First-principles data

* Si–O bond cleavage in Si(OH)3-OSn(OH)3 (tin silicate cluster model) by HF2⁻ in aqueous solution, 3 further explicit waters, etchant at 1 mol/L, associative path: ωB97M-V/C-PCM//B3LYP-D4 (remark: this method missed its lab check; the metal has fewer neighbors than in many solids, so may react far more easily than its film; the metal may hold too few waters; forms with a further bridge, which can be much lower, were left out) Δ‡G at 25 °C (greatest increase from the reactants or any preceding local minimum) 47.8 kJ/mol, log10(k_Eyring/s⁻¹) per bond at 25 °C with 1 mol/L etchant 4.4
* Ge–H bond rupture by F⁻(aq) in the Ge model cluster Ge(GeH3)3–H, 3 further explicit waters, etchant at 1 mol/L, direct path with no adduct: ωB97M-V/SMD//B3LYP-D4 (remark: this method missed its lab check) Gibbs free energy of the reactant complex relative to the separated reactants at 25 °C 33.4 kJ/mol, relative Gibbs free energy of the TS for Ge–F formation, Ge–H cleavage and H transfer at 25 °C (separated reactants = 0) 178.2 kJ/mol, ΔG(separated reactants → product complex) at 25 °C 68.4 kJ/mol
* hexagonal GaAs (gallium arsenide) (P6_3mc), (11-20) IDB*: HSE06 on r²SCAN geometries (remark: not checked against measurements) fault energy per unit area 245 mJ/m²
* OH-terminated α-cristobalite SiO2(101) bearing 4.9 single Si–OH groups per square nanometer, C atom (in a molecule with no bond to the surface; bonded to 2 H and 2 C) of intact adsorbed (2,4-dimethylpentadienyl)(ethylcyclopentadienyl)ruthenium, coverage 0.61 per nm²: r²SCAN ΔSCF on r²SCAN+rVV10 geometries (remark: its lab check passed, but had no case like this) C 1s BE (vs. E_vac of the adsorbate-free surface, one-point calibration to experiment) 290.55 eV
* gaseous NiCl2(OMe2), name: dichloro(dimethyl ether)nickel: ωB97M-V//ωB97X-D3(BJ) (remark: not checked against measurements; a ground state's spin is unsure; spin-contaminated) adiabatic ionisation potential (AIP) 9.79 eV
* vacancy-compensated Zn-doped ZrO2 (monoclinic, P21/c) with 3.12% Zn on cation sites and 1.56% vacancies on O sites, clamped to the polar phase's (111) plane at +2% biaxial strain, in its own lowest orientation, one quasi-random Zr31ZnO63 cell: r²SCAN (remark: not checked against measurements) pseudocubic short-axis length 4.993 Å, intermediate axis length of the pseudocubic unit cell 5.151 Å, max(apc, bpc, cpc) 5.348 Å
* cubic Ag2GeLi (Fm-3m), r2SCAN structure: LAK + Boltzmann transport with a constant mean free path (remark: the same calculation in r2SCAN missed its lab check) ordinary Hall coefficient for ωcτ ≪ 1 at 295 K (RH < 0 for electrons) 2.07 ×10⁻¹⁰ m³/C
* InGaZnO4 (amorphous, low density, 4.75 g/cm³), O atom (neighbours Zn at 1.86 Å (which has 3 O), Zn at 1.95 Å (4 O), In at 2.05 Å (5 O); 2.68 Å from the defect) at interstitial H (charge 0; as H on metal; nearest metals Zn at 1.6 Å, In at 2.1 Å, Zn at 3.2 Å, In at 3.5 Å and Ga at 3.6 Å): HSE06 on r²SCAN geometries (remark: a learned potential made the glass; the structure isn't a minimum in HSE06; this form is never the stable one in HSE06) isotropic ¹⁷O hyperfine constant a_iso -17.3 MHz, principal value of A(¹⁷O) with the smallest magnitude 5.1 MHz, intermediate-magnitude principal component of the oxygen-17 hyperfine interaction 6.0 MHz, oxygen-17 principal hyperfine parameter A of largest magnitude -62.9 MHz